When 1,3-dimethylimidazol-2-ylidene adsorbed on bare TiN(100) (adsorbed as the whole molecule, 0.86 per square nanometre) is calculated with r²SCAN+rVV10 (remark: this method missed its lab check), the electronic adsorption energy ΔE_ads, exothermic negative is -1.58 eV.
When surface decomposition of CH₃C(CH₂)OH* to CH₃C(CH)OH* + H* on the Si termination of CoSi₂(111) is calculated with rev-vdW-DF2 (remark: not checked against measurements), the reaction energy relative to isolated adsorbed species, without coadsorbate interactions is -0.23 eV.
When the aqueous oxidation of the Si-H bond of Si(OSiH3)3-H (a cluster model of silicon's native oxide) by H2O2 with H3O⁺ (3 further explicit waters, etchant at 1 mol/L, its parts already together, multistep oxidation) is calculated with B3LYP-D4/C-PCM (remark: this method missed its lab check), the Gibbs energy change at 25 °C on going from the structure at the foot of the ωB97M-V barrier to the one at its top is 116.7 kJ mol⁻¹.
We ran DD-r²SCAN + one-dimensional multiphonon theory with HSE06 coupling on the In_Ga–V_N center in wurtzite GaN (No. 186) (spin-polarized, total moment 1 μB at charge state +2 and 0 μB at charge state +1) (remark: such values missed their lab check badly, and real capture can be far faster) and found that its σp (direct multiphonon, 300 K, q = +1) is 1.8e-19 cm².
We ran HSE06 on the B_Ge–Hᵢ center in zincblende Si₀.₅Ge₀.₅ (an ordered alloy, charge -1, spin 1/2, about C3v symmetry, nucleus: Si with 4 Ge at 2.39 to 2.41 Å, 3.71 Å from the atom with the most spin, mean of 3 alike) (remark: this charge is never the stable one; probably depends on the cell's size; the isotropic part lacks core polarization) and found that its ²⁹Si A-tensor principal component of least magnitude is -31.7 MHz, its ²⁹Si A-tensor principal component of second-largest magnitude is -34.1 MHz and its ²⁹Si A-tensor eigenvalue of greatest magnitude is -36.6 MHz.
When a single Sr atom on freestanding graphene with a double vacancy is calculated with r²SCAN+rVV10 (remark: this method missed its lab check), the binding energy at the global-minimum site with respect to the free atom, positive if bound is 3.33 eV, the transition-state energy for penetration relative to the free atom is 1.22 eV, the energy relative to bulk Sr at its deepest site is -1.35 eV, the formation energy of the pass-through transition state, referenced to bulk Sr is 3.20 eV, the most favourable site energy, adatom on the perfect sheet taken as zero is -2.08 eV and the transition-state energy for passing through the sheet, relative to an adatom on the pristine sheet is 2.48 eV.
When the wet chemical oxidation of the Si-Si bond of Si(OH)₃-SiH₃ (Si cluster model) with aqueous Br₂ (concerted oxidation with 3 additional explicit waters, etchant concentration 1 mol L⁻¹) is calculated with PBE0-D3(BJ)/SMD//B3LYP-D4 (remark: this method missed its lab check), the Gibbs energy of the transition state relative to the separated reactants (2 Si-Br bonds form, Si-Si breaks and Br-Br breaks, 25 °C) is 54.9 kJ/mol and the ΔG of the product complex vs. separated reactants (25 °C) is -331.7 kJ mol⁻¹.
We ran r²SCAN+rVV10//rev-vdW-DF2 on the reaction SiH2OCH3* → SiHOCH3* + H* on Si-terminated TaSi2(10-12) (remark: the same calculation in rev-vdW-DF2 missed its lab check; the surface itself rearranges) and found that its activation energy (Ea) relative to the adsorbed reactant state is 0.40 eV.